Calculated properties

| Crystal | Symmetry | Functional | Net magnetic moment [μB per atom] |
|---|---|---|---|
| orthorhombic CCr3P | Cmcm | DFT-PBE | 0.0 |